First-principles data

HSE06-D3(BJ)//r²SCAN+rVV10 gives the reaction [C6H5N]H* + HfCl4 → [C6H5N]HfCl3* + HCl at a full inhibitor layer of aniline (bound by aniline → C6H6N* + H*; 1.4 per nm²), less one molecule per cell, on dried amorphous SiO2, with strained, exposed Si and 1.4 free OH per nm² (1.45 nm² cell) (remark: not checked against measurements; an unconfirmed saddle; one patch of a glass that a learned potential made; the slab has a lower form) an E_TS relative to the separated reactants of 0.33 eV and an energy barrier with respect to the adsorbed state of 1.83 eV.